An In atom (neighbours O at 2.06, 2.08, 2.12 and 2.25 Å; H at 1.81 Å; nearest metal In at 3.14 Å; 1.81 Å from the defect) at an O vacancy holding one H (charge -1; as H on metal; the missing O was bonded to 4 In; nearest metals In at 2.2 Å, In at 2.2 Å, In at 2.2 Å, In at 2.3 Å and In at 3.6 Å) in amorphous 10:1:1 indium-gallium-zinc oxide was studied in r2SCAN ΔSCF (remark: not checked against measurements; a learned potential made the glass; it may ionize in a larger cell; metals trap two of the electrons, and in HSE06 such forms are almost never as stable as charge +1; without the cell's charged background, about 0.2 eV higher per unit of positive charge), where its In 3d BE shift vs. mean In BE of the defect-free film equals 0.03 eV.

the bcc Mo(110)/melt-quenched TaN/bcc Mo(110) junction with a TaN thickness of about 15 Å (the lowest in energy of 3 small samples, listed from the bottom up, close-packed rows parallel) was studied in DFT-r2SCAN (remark: a learned potential made the glass), where its mean Bader charge of the interlayer's N atoms equals -1.68 e and its mean Bader charge of the interlayer's Ta atoms equals 1.59 e.

a free-standing Hf0.5Zr0.5O2 slab (parent phase: polar orthorhombic Pca21, orientation: (001), cation layers: 6) (polar axis c, Hf and Zr in alternate planes, 1×2 cell, with 2 × (OH⁻ added on the positive face and H⁺ added on the negative face), doped with 2 Y for Hf and 1 O vacancy per 53 Å² cell, dopants in the outermost cation layer at the polarization's positive face) was studied in PBEsol on r2SCAN+rVV10 geometries (remark: not checked against measurements; includes a lasting rearrangement of the host; sensitive to the arrangement of H), where its change in vacuum-level offset upon doping (positive-polarization face minus negative-polarization face) equals 0.09 eV.

Within rev-vdW-DF2, cyclo[CH(SiCl2)CHCHCHCH]* on Si-terminated Mo3Si(110) is found to have a shortest Si–Mo bond length between adsorbate and surface of 2.53 angstrom, a shortest C–Mo bond length between adsorbate and surface of 2.20 angstrom, a shortest C–Si bond length between adsorbate and surface of 1.97 angstrom, a Cl-Si bond length of the adsorbed species of 2.12 angstrom, a Si-C bond length of the adsorbed species of 1.91 angstrom and a d_max(C-C) within the adsorbate of 1.55 angstrom.

Within r2SCAN+rVV10, an O atom (in CH3O; bonded to C, and to Ga of the surface) of reacted MeOH (split into CH3O (on Ga) and H (on N)) on bare GaN(10-10) surface (coverage 1.01 per nm²) (remark: other products may be lower) is found to have an internuclear distance of the oxygen-carbon bond of 1.41 angstrom, an oxygen–gallium bond distance to the surface of 1.80 angstrom and a perpendicular height above the outermost heavy atom of the adsorbate-free substrate of 1.9 angstrom.

the aqueous cleavage of the Ga-N bond of [Ga(OH)3-NH2]⁻ (a cluster model of GaN in an alkali) by F⁻ (3 further explicit waters, etchant at 1 mol/L, a path on which the metal first binds the new group) was studied in r2SCAN-D4/SMD//B3LYP-D4 (remark: this method missed its lab check; continuum solvation is poor at so high a charge; the metal has fewer neighbors than in many solids, so may react far more easily than its film; the metal may hold too few waters; ωB97M-V's barriers on metals are below measured ones), where its Gibbs energy of activation at 25 °C taken as the largest increase from the reactants or any preceding minimum equals 35.9 kJ mol⁻¹ and its log10 of the pseudo-first-order Eyring rate constant per bond in s⁻¹ at 25 °C and 1 mol/L etchant equals 6.5.

Within PBE0-D3(BJ)//ωB97X-D3(BJ), the exchange reaction Pt(CH2CHCH2)2(g) + SiH2Cl2(g) → Pt(CH2CHCH2)Cl(g) + SiH2ClCH2CHCH2(g) (remark: not checked against measurements) is found to have a singlet TS enthalpy at 298 K with respect to the isolated reactants (step 2 of 2) of 73.1 kJ mol⁻¹.

the gas-phase reaction TaH → Ta + H was studied in a collision-limit estimate on ωB97M-V//PBE0-D3(BJ) (remark: not checked against measurements; spin-orbit coupling is treated only roughly; a ground state's spin is unsure), where its upper bound on log10(k∞/s⁻¹) at 200 °C equals -9.3, its upper bound on log10(k∞/s⁻¹) at 300 °C equals -5.1 and its upper bound on log10(k∞/s⁻¹) at 400 °C equals -2.1.

Within HSE06 on r2SCAN geometries, a Ga atom (neighbours O at 1.80, 1.83, 1.86 and 1.93 Å; nearest metal Zn at 3.02 Å; 3.93 Å from the defect) at an O vacancy (charge +1; the missing O was bonded to 1 Ga and 3 Zn; nearest metals Zn at 1.7 Å, Zn at 1.7 Å, Zn at 2.5 Å, Ga at 2.8 Å and Zn at 3.1 Å) in amorphous In-Ga-Zn oxide (In:Ga:Zn = 1:3:6) (remark: not checked against measurements; a learned potential made the glass; this method's Ga and In couplings were 30 to 70% too small in two measured radicals; the isotropic part lacks core polarization; this form is never the stable one in HSE06) is found to have an isotropic hyperfine coupling a_iso of gallium-69 of 41.8 MHz, a principal hyperfine parameter A_ii(⁶⁹Ga), smallest by absolute value of 40.3 MHz, an intermediate-magnitude principal value of the ⁶⁹Ga hyperfine tensor of 40.6 MHz and a largest-magnitude principal value of the ⁶⁹Ga hyperfine tensor of 44.4 MHz.

The reaction H* + H* → H2(g) (recombinative desorption) with one atom from each of two neighbouring top atoms that aren't dimerised (SiH-H and SiH-H) on H-covered Si(001)-2×1, strained by −3.0% in its plane (2.22 nm² cell) was studied in r2SCAN+rVV10, where its R(H-H) in the transition-state geometry, new bond equals 0.87 angstrom, its TS bond length of the shorter of the two Si–H bonds that are cleaved equals 1.79 angstrom, its R(Si-H) in the transition-state geometry, longer of the two bonds broken equals 2.25 angstrom and its lower bound on the size of the imaginary frequency along the reaction coordinate at the TS equals 999 cm⁻¹.

the gas-phase dissociative electron attachment e⁻ + TiCl(NH2)3 → TiCl(NH2)2 + NH2⁻ was studied in ωB97M-V//ωB97X-D3(BJ) (remark: not checked against measurements), where its thermochemical onset at 0 K equals 2.75 eV.

Within ωB97M-V//r2SCAN+rVV10, pentanenitrile adsorbed on amorphous SiO2 with 4.1 OH/nm² (1.45 nm² cell) (remark: not checked against measurements; one patch of a glass that a learned potential made; the slab has a lower form) is found to have an adsorption energy of the intact molecule, negative when bound of -1.25 eV.

Within harmonic transition-state theory on RPBE//rev-vdW-DF2, the reaction Mo(N(CH3)2)4* → Mo(N(CH3)2)3* + N(CH3)2* on Mo(110) precovered with 1.7 N(CH3)2 per nm² (1.75 nm² cell) (remark: may be too fast, as any rise to the separated fragments isn't counted) is found to have a log₁₀ of the reaction probability per gas-surface collision at 300 °C, without blocking by the layer of -11.0.

The removal of one surface atom as SiO(g) on H-terminated Si0.5Ge0.5(100)-(2×1) (one H per dimer atom) after adsorption of 3.3 O atoms/nm² (1.23 nm² cell) was studied in RPBE//r2SCAN+rVV10 (remark: not checked against measurements; a rebuilt layer, which a real surface needn't reach; an upper bound; one random arrangement of the alloy), where its removal energy at the easiest site found, with any ligands taken from the surface equals 2.88 eV.

Within HSE06 on r2SCAN geometries, an O atom (bonded to 1 In and 2 Ga at 1.85 to 2.22 Å) in amorphous 1:4:1 indium-gallium-zinc oxide (defect-free, quenched sample 1) (remark: such values missed their lab check; a learned potential made the glass) is found to have an oxygen-17 quadrupolar coupling C_Q of 5.04 MHz.

a free-standing Hf0.5Zr0.5O2 slab (parent phase: polar orthorhombic Pca21, orientation: (111), cation layers: 5) (polar axis c, Hf and Zr in alternate planes, with 2 × (O replaced by NH) on each face per 45 Å² cell) was studied in r2SCAN+rVV10 (remark: not checked against measurements), where its mean bond length of oxygen with 4 cation neighbours on the positively polarised face equals 2.19 angstrom and its ⟨q_Bader⟩ of O_4c at the positive polar surface equals -1.35 e.

gaseous RhH(CO)4 (name: tetracarbonylhydridorhodium) was studied in ωB97M-V//ωB97X-D3(BJ), where its C-centred 2p character of the orbital holding the additional electron in the structurally rearranged anion equals 51 %, its O-centred 2p character of the orbital holding the additional electron in the structurally rearranged anion equals 23 %, its Rh-centred 4d character of the orbital holding the additional electron in the structurally rearranged anion equals 8 %, its C-centred 2s character of the orbital holding the additional electron in the structurally rearranged anion equals 6 %, its weight of the added electron's orbital outside the occupied free-atom shells after rearrangement of the anion equals 10 % and its root-mean-square (RMS) radius of the attached electron's orbital in the structurally rearranged anion equals 2.3 angstrom.

Within ωB97M-V//ωB97X-D3(BJ), gaseous N2 (name: nitrogen) (remark: unsure, as CCSD(T) disagrees; may be wrong, to judge by measurements) is found to have a vertical ionization energy of 15.97 eV and an AIE of 15.95 eV.

the third transition state in the aqueous cleavage of the In-O bond of In(OH)2(H2O)-OZn(OH)(H2O)2 (a cluster model of an oxide of In, Ga, Zn or Sn, such as IGZO or ITO) by H3PO4 (3 further explicit waters, etchant at 1 mol/L, a path on which the metal first binds the new group; at this point: In-O breaks) was studied in B3LYP-D4/C-PCM, where its In-O bond distance (bond to the leaving group) equals 3.286 angstrom and its imaginary-mode frequency ν_i (magnitude) equals 42 cm⁻¹.

Substitutional tin on the indium site next to an oxygen monovacancy in GaInO4Zn (space group #10) (with its cations ordered, on the In site with 6 O neighbours at a mean 2.19 Å and the O site with 3 In + 1 Zn neighbours at a mean 2.12 Å, net spin 1 μB at charge +2 and 0 μB at charge +1) was studied in DFT-HSE06 (remark: one charge is never the lowest (negative U); the pair isn't bound at some charges; from an extrapolated curve; such barriers missed their lab check, and real ones can be far lower), where its classical electron capture barrier at charge +2 from the configuration coordinate diagram equals 0.01 eV.

Within r2SCAN-D4/SMD//B3LYP-D4, HCl-mediated Ge–Si bond scission in the SiGe model cluster GeH2(SiH3)-SiH3 in water (3 further explicit waters, etchant at 1 mol/L, its parts already together, direct path with no adduct) (remark: this method missed its lab check; the change with temperature is unreliable; ωB97M-V's barriers for Ge and SiGe are far above those from measured etch rates) is found to have a log10 of the per-bond transition state theory rate in s⁻¹ at 80 °C with 1 M preformed etchant complex of -11.0.

Within rev-vdW-DF2, an adlayer of atomic Si on Si-terminated MnP-type RhSi(011) (axes b < a < c) (1.58 nm² cell) (remark: not checked against measurements) is found to have an average formation energy per adsorbate at a coverage of 16.4 nm⁻², relative to gas-phase SiH4 and H2 of -0.25 eV and an average formation energy per adsorbate at a coverage of 17.7 nm⁻², relative to gas-phase SiH4 and H2 of -0.21 eV.

Within rev-vdW-DF2, one Pd atom on free-standing monolayer 1H-TaS2 with one Ta vacancy (remark: not checked against measurements; leaving the opening costs more) is found to have a penetration barrier through the sheet from the most stable site of 2.38 eV.

Within transition-state theory on r2SCAN+rVV10, the reaction [C6H6N]* + MoCl5 → Cl* + [C6H6N]MoCl4 at a full inhibitor layer of aniline (bound by aniline + OH* → C6H6N* + H2O; 2.7 per nm²) on amorphous TiO2 with 4.1 OH/nm² (1.46 nm² cell, gas at 10 Pa) (remark: not checked against measurements; from a constrained structure, not a true saddle; in the adsorbed product the ligand only bridges to the surface; its electronic state is in doubt; one patch of a glass that a learned potential made; the products lie above the transition state; with estimated vibrations) is found to have a log10(r_net / s⁻¹) per site at 250 °C, competing reactions neglected of 4.1, a log10(r_net / s⁻¹) per site at 400 °C, competing reactions neglected of 4.1 and a log10(r_net / s⁻¹) per site at 550 °C, competing reactions neglected of 4.0.

gaseous ZrF(OH) (name: fluoro(hydroxo)zirconium) was studied in CCSD(T)//ωB97X-D3(BJ) (remark: not checked against measurements), where its vertical detachment energy (VDE) of the anion equals 0.99 eV.

Within HSE06 (relaxed in HSE06), O interstitial in amorphous In-Ga-O (In:Ga = 1:5) (at a site where it rests at charge 0 as a peroxide ion, with O bonded to Ga at 1.97 Å, Ga at 2.01 Å, and O bonded to Ga at 1.95 Å, In at 2.23 Å) (remark: a learned potential made the glass; not checked against measurements, and a related check on crystals missed; one site in one model) is found to have a (−1/0) thermodynamic transition level below the conduction band edge of 0.55 eV, a (−2/−1) thermodynamic transition level below the conduction band edge of 1.64 eV, a (−2/0) thermodynamic transition level above the valence band edge of 2.14 eV, a (−1/0) thermodynamic transition level above the valence band edge of 2.68 eV and a (−2/−1) thermodynamic transition level above the valence band edge of 1.59 eV.

δ-Ni2Al3 (space group P-3m1) (r2SCAN structure) was studied in DFT-HSE06, where its average carrier speed at the Fermi level equals 10.1 ×10⁵ m/s.

Within r2SCAN with semicore states, an In atom (bonded to 4 O at 2.05 to 2.12 Å) in amorphous In-Zn mixed oxide with a molar In-to-Zn ratio of 2:1 (defect-free, quenched sample 1) (remark: such values missed their lab check, which had only other elements; a learned potential made the glass) is found to have a ¹¹⁵In nuclear quadrupole coupling constant (C_Q) of 205 MHz.

Within ωB97M-V//ωB97X-D3(BJ), the gas-phase dissociative electron attachment e⁻ + AlH2(tBu) → AlH(tBu) + H⁻ (remark: not checked against measurements) is found to have a thermochemical onset at 0 K of 2.85 eV.

Within DFT-r2SCAN, Co at the coincidence interface of Ru(0001) with N-terminated TiN(111) (most stable site, one solute atom per 1.01 nm², matched at 16:13 surface cells, rotated by 13.9°, TiN strained by 0.3% and 0.3%) (remark: an idealized interface, with no sites tried inside the TiN) is found to have a shortest Co-N distance from the solute of 2.18 angstrom, a shortest Co-Ru distance from the solute of 2.65 angstrom, a shortest Co-Ti distance from the solute of 2.90 angstrom, a Q_Bader(Co solute) of 0.57 e, a Hirshfeld-partitioned magnetic moment of solute Co of 2.00 Bohr magnetons and a Co solute Voronoi volume of 12.6 Å^3.

initially bare β-Si3N4(10-10), after replacing 2 N by 3 O at 0.8 places per nm² (1.32 nm² cell) was studied in r2SCAN+rVV10 (remark: a rebuilt layer, which a real surface needn't reach; from a provisional projection), where its initial-state average ICOHP of the back bonds to N left unbroken, for surface Si that gains 1 added O neighbors equals -7.81 eV and its post-modification mean ICOHP of surviving back bonds to N at surface Si bonded to 1 added O equals -8.08 eV.

Al_6 cluster on hydroxylated α-Al2O3(0001) with 15.3 bridging OH groups per nm² (lowest form found, unreacted with the surface) was studied in DFT-PBEsol (remark: the same calculation in r2SCAN+rVV10 missed its lab check; may include a change of the surface itself; rests on an intact structure that is metastable against reacting with the surface), where its detachment energy of one atom to an isolated adatom equals 1.97 eV.